{"compound": "ScZrS", "space_group": "P4/nmm", "system": "(100) surface, 9.0 Å film", "method": "HSE06", "remark": "doubtful: it includes the strain energy of another functional's geometry", "surface energy σ [J m-2]": 1.45}